Calculated properties

crystal  system  theory  remark  mean chain tilt from the substrate normal [°]
Al₂O₃(0001) (α phase, clean surface)  ordered monolayer of the sulfonic acid C6H6O3S (R-SO3H → RSO3* + H*, R = phenyl, H* on a surface anion), 3.41 × 10¹⁴ molecules/cm², 2 per cell  rev-vdW-DF2  this kind of calculation missed its lab check; such tilts were far too large  47
bare Cu(100)  ordered monolayer of the carboxylic acid C9H18O2 (R-COOH → RCOO* + ½ H2, R = octyl), 4.51 molecules per nm², 2 per cell  rev-vdW-DF2  this kind of calculation missed its lab check; such tilts were far too large  38
bare monoclinic HfO2(-111)  ordered monolayer of the alcohol C18H38O (R-OH → RO* + H*, R = octadecyl, H* on a surface anion), 4.58 molecules per nm², 2 per cell  rev-vdW-DF2  this kind of calculation missed its lab check; such tilts were far too large; protons moved, so the layer isn't quite the equation's product  41
OH-terminated α-quartz SiO₂(0001) with 9.7 geminal OH groups per nm²  ordered monolayer of the aminosilane C10H17NSi (O-H* + R-SiMe2(NMe2) → O-SiMe2R* + HNMe2, R = phenyl), 2.44 × 10¹⁴ molecules/cm², 2 per cell  rev-vdW-DF2  this kind of calculation missed its lab check; such tilts were far too large  51.5
pristine anatase TiO₂(101)  ordered monolayer of the carboxylic acid C13H10O2 (R-COOH → RCOO* + H*, R = biphenyl-4-yl, H* on a surface anion), 5.17 × 10¹⁴ molecules/cm², 2 per cell  rev-vdW-DF2  this kind of calculation missed its lab check; such tilts were far too large; protons moved, so the layer isn't quite the equation's product  12